Calculated properties

Si(100)-(2×1), with one H on each dimer atom, reaction Si-H* + HfCl4 → Si-Cl* + HfHCl3 at a full inhibitor layer of butylphosphonic acid (bound by BuPO3H2 + H* → PC4H10O3* + H2; 5.1 per nm²), 1.18 nm² cell, gas at 10 Pa
functional: transition-state theory on ωB97M-V//r2SCAN+rVV10
remark: not checked against measurements; no saddle was found; the products lie above the transition state; with estimated vibrations
base-10 logarithm of the per-site net rate in s⁻¹ at 150 °C, assuming no competing reactions: -23.0
base-10 logarithm of the per-site net rate in s⁻¹ at 250 °C, assuming no competing reactions: -17.7
base-10 logarithm of the per-site net rate in s⁻¹ at 350 °C, assuming no competing reactions: -14.1

m-HfO2 (-101) slab in vacuum (P21/c, 8 cation layers), 1 HCl adsorbed on each surface per 35 Å² cell
functional: one-shot HSE06 on r2SCAN+rVV10 orbitals and geometries
remark: not checked against measurements; sensitive to the arrangement of H; the k-mesh can miss a band edge
depth of the bulk conduction band minimum below the mean vacuum level of the two faces: 3.12 eV

CH3N(CH2)CH3 adsorbate on Mo(110)
functional: RPBE//rev-vdW-DF2
remark: the same calculation in rev-vdW-DF2 missed its lab check
ΔEf (vs. CH4(g), NH3(g), H2(g)): 3.12 eV

In2O3 (amorphous), O atom (bonded to 3 In; 2.35 Å from the defect) at an O vacancy holding two H (charge +2; as one H on metal and a hydroxyl; the missing O was bonded to 4 In; nearest metals In at 2.0 Å, In at 2.1 Å, In at 2.7 Å, In at 2.8 Å and In at 3.8 Å)
functional: r2SCAN meta-GGA
remark: such values missed their lab check; a learned potential made the glass
¹⁷O NMR quadrupolar coupling parameter C_Q: 3.44 MHz
EFG asymmetry parameter η: 0.49